Q: What does r2SCAN + transition-state theory with r2SCAN vibrations give for Si vacancy in TiSi2 (space group Fddd) (with a the shortest axis and c the longest) (remark: this method missed its lab check on diffusion in compounds)?
A: The log₁₀ of the defect's own diffusivity parallel to a (cm²/s, not multiplied by defect concentration) at 300 °C is -5.9.

Task: estimate the RPBE + transition-state theory with r2SCAN vibrations result for an adatom of aluminum on the Al-terminated (11-1) facet of the C2/m phase of CuAl (reconstructed within the 1×1 surface cell to the lowest energy found, bulk cell angle β = 125°) (remark: the same calculation in r2SCAN missed its lab check on pure metals' adatoms; its lowest form is Al vacancy plus 2 × Al adatom; a lower form of the defect may exist; this form of the face wouldn't be stable in equilibrium; the path runs obliquely to this direction).
Answer: log10 of the defect diffusion coefficient along [1-10] in cm²/s at 300 °C -8.8